Formula; Space group; Functional; Result
Mn3PtAs; #115; PBEsol; "mass per unit volume 8.214 g/cm3; mean NN distance 2.413 Å; unit-cell parameter a 3.925 Å; lattice parameter c 5.705 Å; mean As-site bond distance (CN = 6) 2.516 Å"
Cu5In; #189; r2SCAN; "mass per unit volume 9.190 g/cm3; mean NN distance 2.581 Å; unit-cell parameter a 4.602 Å; lattice parameter c 4.262 Å; mean Cu-site bond distance (CN = 12) 2.636 Å"